formula & symmetry & case & theory & result \\
\hline
tetragonal YRh$_{3}$P & No. 107 & (100) slab, t$_{film}$ = 5.9 Å & DFT (PBEsol) & surface energy 1.95 J/m2 \\
Pb2CGe & R3m & - & PET-MAD-S 1.6 (machine-learned potential) & formation energy 0.97 eV/atom \\